Calculated properties

Compound  Space group  Method  Volume [Å³/atom]
LuPtIn  P-62m  PET-OMAD-S (machine-learned potential)  20.3